At the r2SCAN meta-GGA level, tetragonal Mg₁₆Co₁₅PtGe₁₆ in I-42m, no. 121 shows a maximum local moment m_max of 0.58 μB, a μ0M of 0.00 T and a magnitude of the spin polarization at the Fermi level of 1 %.
According to r2SCAN meta-GGA, TiOF in P42/m has a mass density of 4.02 g/cm^3, an energy above the convex hull of competing phases of 23 meV per atom and an energy of cohesion of 6.14 eV per atom. As measured, TiOF (rutile, P42/mnm) has a density of 4.22 g/cm³ (X-ray density, X-ray cell).
At the r2SCAN+rVV10 level, orthorhombic Sn(SCN)F in Pnma, no. 62 shows a modulus of rigidity (G) of 8 GPa and a modulus of elasticity of 22 GPa.
According to GW (G0W0@r2SCAN), rhombohedral Al₂S₃ in R-3c, no. 167 (start: r²SCAN) has a calculated electronic band gap of 3.87 eV. As measured, Al2S3 (P61) has a band gap of 4.1 eV.